Crystal, Symmetry, Case, Theory, Remark, Result
bare β-Ga2O3(010), -, "Hf atom (bonded to 4 N, and to 2 O of the surface) of intact adsorbed Hf(NMe2)4, coverage 0.73 per nm²", HSE06 ΔSCF on r²SCAN+rVV10 geometries, "not checked against measurements; the surface is metastable, as it has a lower form; partly dissociated, with a bond stretched by over 18%; a bond of the surface opens; less sure for a transition metal in a compound", Hf 4f7/2 core-level shift referenced to Hf bound to 4 N in gaseous TDMAH 2.15 eV
reaction Ru(CH3)Cp(CO)2* → Ru(cyclo[CCHCHCHCH])(CH3)(CO)2* + H* on Ru(0001) precovered with 10.1 O per nm², -, 1.59 nm² cell, harmonic transition-state theory on RPBE//rev-vdW-DF2, "may be too fast, as any rise to the separated fragments isn't counted; the reactant is unbound in this method, so this means little", log10(kf/s⁻¹) at 200 °C 13.0; log10(kf/s⁻¹) at 300 °C 13.1; log10(kf/s⁻¹) at 400 °C 13.1
InGaZnO4, P2/m, "W on In's site next to Zn on Ga's site, Ga and Zn ordered in rows, charge +1, spin 1/2, on the In site with 6 O at a mean 2.19 Å, about C1 symmetry, nucleus: W with 6 O at 1.87 to 2.07 Å, part of the defect and with the most spin", HSE06, "transition-metal guests' couplings missed their lab check; much of the isotropic part may be the PAW potential's error; the PAW potential made test molecules' isotropic parts too large; the orbital term is left out, and may be large; the isotropic part lacks core polarization; in a test radical the isotropic part was over 25% off the all-electron value", principal ¹⁸³W hyperfine coupling constant (smallest in magnitude) -81.5 MHz; principal ¹⁸³W hyperfine coupling constant (second largest in magnitude) -93.0 MHz; ¹⁸³W principal hyperfine coupling constant of largest magnitude -190 MHz
Mg_Ga substitutional defect at the 180° DW on (11-20) in wz-GaN, -, "the armchair inversion boundary, charge -1, one defect per 114 Å² of wall, wall moving held flat", PBEsol on r²SCAN+rVV10 geometries, not checked against measurements, energy barrier for moving the defect-free domain wall over the same wall area 2.176 eV
α-Al2O3, No. 167, "aluminum-site gold, net spin 1 μB at charge +1 and 2 μB at charge 0", HISS + one-dimensional multiphonon theory with HSE06 coupling, "from an extrapolated curve; other routes probably dominate; depends on where the coupling is taken; such values missed their lab check badly, and real capture can be far faster", "direct non-radiative multiphonon capture cross-section for holes at 300 K, defect initially in charge state 0 4.4e-22 cm²"
monoclinic HfO2, No. 14, "hafnium–oxygen divacancy, on the O site with 3 Hf neighbours at a mean 2.08 Å, net spin 2 μB at charge +2 and 1 μB at charge +1", r2SCAN, one charge would lose its carrier to a band; such values missed their lab check, "energy of the effective phonon mode at charge +2, 1D configuration coordinate for the +2/+1 transition 25 meV; E_rel (q = +1, from the q = +2 geometry) 1.20 eV; Huang–Rhys factor for lattice relaxation after the charge-state change +2 → +1, evaluated in charge state +1 32; energy of the effective phonon mode at charge +1, 1D configuration coordinate for the +2/+1 transition 32 meV; FWHM at 0 K of the luminescence from electron capture by a centre of charge +2 0.52 eV"
SiCl adsorbed on Si/Ti-terminated Ti5Si3(0001), -, 1.44 nm² cell, rev-vdW-DF2, not checked against measurements; the program warned about an electronic state, "average formation energy per adsorbate at a coverage of 0.7 nm⁻², relative to gas-phase SiH4, HCl and H2 -1.83 eV; average formation energy per adsorbate at a coverage of 2.1 nm⁻², relative to gas-phase SiH4, HCl and H2 -1.85 eV; average formation energy per adsorbate at a coverage of 11.1 nm⁻², relative to gas-phase SiH4, HCl and H2 -1.17 eV"
"In-Ga-Zn oxide (amorphous, 1:3:2 metal atomic ratio)", -, "O atom (bonded to 1 In and 4 Zn; to 1 In and 3 Zn without the defect; 2.82 Å from the defect) at an O vacancy (charge 0; the missing O was bonded to 1 Ga and 3 Zn; nearest metals Zn at 1.2 Å, Ga at 1.4 Å, Zn at 3.0 Å, Zn at 3.2 Å and Ga at 3.2 Å)", HSE06 on r²SCAN geometries, such values missed their lab check; a learned potential made the glass; includes a lasting rearrangement of the glass, ¹⁷O quadrupolar coupling constant C_Q 2.64 MHz